Computed values

With r2SCAN+rVV10, we obtain for Sn2Mg2As3P (C2) a rms displacement at 298 K (As, a) of 0.107 Å, a rms displacement at 298 K (As, b) of 0.104 Å, a rms displacement at 298 K (As, c) of 0.104 Å, a rms displacement at 298 K (P, a) of 0.101 Å, a rms displacement at 298 K (P, b) of 0.102 Å and a rms displacement at 298 K (P, c) of 0.104 Å.
With r2SCAN+rVV10, we obtain for Cd2Ge2As3P (C2) a rms displacement at 298 K (Cd, a) of 0.129 Å, a rms displacement at 298 K (Cd, b) of 0.121 Å, a rms displacement at 298 K (Cd, c) of 0.122 Å, a rms displacement at 298 K (Ge, a) of 0.091 Å, a rms displacement at 298 K (Ge, b) of 0.094 Å and a rms displacement at 298 K (Ge, c) of 0.095 Å.
Calculations on In2AgPSe2 (I-4m2) with r2SCAN+rVV10 yield a rms displacement at 298 K (Se, c) of 0.132 Å and a rms displacement at 298 K (Se, perpendicular to c) of 0.155 Å.
Calculations on Ti2SrO5 (C2) with DFT-r2SCAN yield a rms displacement at 298 K (Sr, a) of 0.131 Å, a rms displacement at 298 K (Sr, b) of 0.076 Å, a rms displacement at 298 K (Sr, c) of 0.102 Å, a rms displacement at 298 K (Ti, a) of 0.066 Å, a rms displacement at 298 K (Ti, b) of 0.061 Å and a rms displacement at 298 K (Ti, c) of 0.073 Å.
With DFT-r2SCAN, we obtain for IrBa2O6 (P6_3mc) a rms displacement at 298 K (Ba, c) of 0.103 Å, a rms displacement at 298 K (Ba, perpendicular to c) of 0.098 Å, a rms displacement at 298 K (Ir, c) of 0.085 Å, a rms displacement at 298 K (Ir, perpendicular to c) of 0.078 Å, a rms displacement at 298 K (O, c) of 0.115 Å and a rms displacement at 298 K (O, perpendicular to c) of 0.113 Å.
Calculations on V2NbO6 (P1) with r2SCAN+U yield a rms displacement at 298 K (O, a) of 0.081 Å, a rms displacement at 298 K (O, b) of 0.078 Å and a rms displacement at 298 K (O, c) of 0.076 Å.
Calculations on V2BiYO8 (I-4m2) with DFT-r2SCAN yield a rms displacement at 298 K (O, c) of 0.090 Å and a rms displacement at 298 K (O, perpendicular to c) of 0.108 Å.
Calculations on MoGdO4Cl (C2/m) with DFT-r2SCAN yield a rms displacement at 298 K (Gd, a) of 0.084 Å, a rms displacement at 298 K (Gd, b) of 0.089 Å, a rms displacement at 298 K (Gd, c) of 0.084 Å, a rms displacement at 298 K (Mo, a) of 0.080 Å, a rms displacement at 298 K (Mo, b) of 0.098 Å and a rms displacement at 298 K (Mo, c) of 0.077 Å.
With r2SCAN+rVV10, we obtain for magnesium telluromolybdate (P2_12_12) a rms displacement at 298 K (Mg, a) of 0.081 Å, a rms displacement at 298 K (Mg, b) of 0.086 Å, a rms displacement at 298 K (Mg, c) of 0.088 Å, a rms displacement at 298 K (Mo, a) of 0.072 Å, a rms displacement at 298 K (Mo, b) of 0.086 Å and a rms displacement at 298 K (Mo, c) of 0.086 Å.
Calculations on MnAg2BaS4 (I222) with DFT-r2SCAN yield a rms displacement at 298 K (Mn, a) of 0.181 Å, a rms displacement at 298 K (Mn, b) of 0.106 Å, a rms displacement at 298 K (Mn, c) of 0.112 Å, a rms displacement at 298 K (S, a) of 0.120 Å, a rms displacement at 298 K (S, b) of 0.121 Å and a rms displacement at 298 K (S, c) of 0.150 Å.
Calculations on MnIn2Se2S2 (C2) with r2SCAN+rVV10 yield a rms displacement at 298 K (Se, a) of 0.118 Å, a rms displacement at 298 K (Se, b) of 0.123 Å, a rms displacement at 298 K (Se, c) of 0.114 Å, a rms displacement at 298 K (S, a) of 0.113 Å, a rms displacement at 298 K (S, b) of 0.120 Å and a rms displacement at 298 K (S, c) of 0.124 Å.
With DFT-r2SCAN, we obtain for Zn4MgO5 (P3m1) a rms displacement at 298 K (Mg, c) of 0.086 Å, a rms displacement at 298 K (Mg, perpendicular to c) of 0.075 Å, a rms displacement at 298 K (Zn, c) of 0.087 Å, a rms displacement at 298 K (Zn, perpendicular to c) of 0.085 Å, a rms displacement at 298 K (O, c) of 0.085 Å and a rms displacement at 298 K (O, perpendicular to c) of 0.081 Å.
With DFT-r2SCAN, we obtain for AlAgSiS4 (I-4) a rms displacement at 298 K (Ag, c) of 0.152 Å, a rms displacement at 298 K (Ag, perpendicular to c) of 0.147 Å, a rms displacement at 298 K (Al, c) of 0.101 Å, a rms displacement at 298 K (Al, perpendicular to c) of 0.097 Å, a rms displacement at 298 K (Si, c) of 0.092 Å and a rms displacement at 298 K (Si, perpendicular to c) of 0.096 Å.
With r2SCAN+U, we obtain for BaMnAsO6 (P312) a rms displacement at 298 K (Ba, c) of 0.079 Å, a rms displacement at 298 K (Ba, perpendicular to c) of 0.104 Å, a rms displacement at 298 K (Mn, c) of 0.083 Å, a rms displacement at 298 K (Mn, perpendicular to c) of 0.074 Å, a rms displacement at 298 K (As, c) of 0.086 Å and a rms displacement at 298 K (As, perpendicular to c) of 0.074 Å.
With DFT-r2SCAN, we obtain for TiMn2Se4 (Cm) a rms displacement at 298 K (Mn, a) of 0.113 Å, a rms displacement at 298 K (Mn, b) of 0.109 Å, a rms displacement at 298 K (Mn, c) of 0.119 Å, a rms displacement at 298 K (Ti, a) of 0.110 Å, a rms displacement at 298 K (Ti, b) of 0.110 Å and a rms displacement at 298 K (Ti, c) of 0.101 Å.
Calculations on Ca2AgRuO6 (R3) with DFT-r2SCAN yield a rms displacement at 298 K (O, c) of 0.101 Å and a rms displacement at 298 K (O, perpendicular to c) of 0.093 Å.
With DFT-r2SCAN, we obtain for BiBaAsO6 (P312) a rms displacement at 298 K (Ba, c) of 0.079 Å, a rms displacement at 298 K (Ba, perpendicular to c) of 0.103 Å, a rms displacement at 298 K (Bi, c) of 0.088 Å, a rms displacement at 298 K (Bi, perpendicular to c) of 0.065 Å, a rms displacement at 298 K (As, c) of 0.088 Å and a rms displacement at 298 K (As, perpendicular to c) of 0.067 Å.
With r2SCAN+rVV10, we obtain for Pt3Cs2Se4 (Fmmm) a rms displacement at 298 K (Se, a) of 0.133 Å, a rms displacement at 298 K (Se, b) of 0.120 Å and a rms displacement at 298 K (Se, c) of 0.134 Å.
With DFT-r2SCAN, we obtain for BeAg2GeS4 (I-4) a rms displacement at 298 K (Ag, c) of 0.167 Å, a rms displacement at 298 K (Ag, perpendicular to c) of 0.151 Å, a rms displacement at 298 K (Be, c) of 0.108 Å, a rms displacement at 298 K (Be, perpendicular to c) of 0.107 Å, a rms displacement at 298 K (Ge, c) of 0.091 Å and a rms displacement at 298 K (Ge, perpendicular to c) of 0.091 Å.
With r2SCAN+rVV10, we obtain for InBiAg2S4 (Pmn2_1) a rms displacement at 298 K (Ag, a) of 0.185 Å, a rms displacement at 298 K (Ag, b) of 0.203 Å, a rms displacement at 298 K (Ag, c) of 0.205 Å, a rms displacement at 298 K (Bi, a) of 0.120 Å, a rms displacement at 298 K (Bi, b) of 0.167 Å and a rms displacement at 298 K (Bi, c) of 0.181 Å.
With DFT-r2SCAN, we obtain for CdAsP (I212121) a rms displacement at 298 K (Cd, a) of 0.102 Å, a rms displacement at 298 K (Cd, b) of 0.134 Å, a rms displacement at 298 K (Cd, c) of 0.133 Å, a rms displacement at 298 K (As, a) of 0.091 Å, a rms displacement at 298 K (As, b) of 0.095 Å and a rms displacement at 298 K (As, c) of 0.096 Å.
With r2SCAN+rVV10, we obtain for Ag2BaGeSe3S (P1) a rms displacement at 298 K (S, a) of 0.103 Å, a rms displacement at 298 K (S, b) of 0.126 Å and a rms displacement at 298 K (S, c) of 0.118 Å.
Calculations on BaAg2GeTe3Se (P1) with r2SCAN+rVV10 yield a rms displacement at 298 K (Se, a) of 0.141 Å, a rms displacement at 298 K (Se, b) of 0.115 Å and a rms displacement at 298 K (Se, c) of 0.153 Å.
With r2SCAN+rVV10, we obtain for InSbS (Cm) a rms displacement at 298 K (S, a) of 0.145 Å, a rms displacement at 298 K (S, b) of 0.105 Å and a rms displacement at 298 K (S, c) of 0.133 Å.